DFT results

Calculations on TiSiCSn (R3m) with MS2 yield a magnetic moment per atom of 0.44 μB per atom.
With optB86b-vdW, we obtain for Mg2Sn2PAs3 (C2) a mean atomic volume of 27.3 A^3/atom.
With hybrid DFT (HSE06), we obtain for BaSn2S3 (I4/mmm) a formation enthalpy of -0.95 eV/atom.
Calculations on PdNi2AuSn2 (Cmmm) with DFT-PBEsol yield a mean atomic volume of 17.4 A^3/atom.